Calculated properties

Task: estimate the r2SCAN result for GaLiSe₂ (P4̄m2).
Answer: density ρ 4.236 g cm⁻³, mean nearest-neighbour (NN) spacing 2.447 Å, unit-cell parameter a 3.907 Å, lattice parameter c 6.023 Å and avg. NN distance at the Se site (4 neighbors) 2.467 Å
Experiment gives GaLiSe2 (Pna21) a density of 4.24 g/cm³ (single crystal, calculated from X-ray cell).

Q: What does r2SCAN give for Y2PdAg (Amm2)?
A: The density ρ is 6.946 g cm⁻³, the mean nearest-neighbour (NN) spacing is 2.952 Å, the unit-cell parameter a is 4.686 Å, the lattice parameter b is 3.752 Å, the lattice parameter c is 10.66 Å and the avg. NN distance at the Pd site (9 neighbors) is 3.010 Å.

Task: estimate the r2SCAN result for Cd₃BAsO₃ (P6₃/mmc).
Answer: density ρ 6.462 g cm⁻³, mean nearest-neighbour (NN) spacing 1.925 Å, unit-cell parameter a 5.024 Å, lattice parameter c 11.08 Å and first-shell ⟨d⟩ at the Cd site 2.421 Å

Task: estimate the r2SCAN result for Ta₂Ca₂O₇ (C2/m).
Answer: density ρ 5.220 g cm⁻³, unit-cell parameter a 6.709 Å, lattice parameter c 5.513 Å, angle between the a and c axes of the conventional cell 100.7 deg and mean separation ⟨d⟩ between tantalum and its 4 closest neighbors 1.880 Å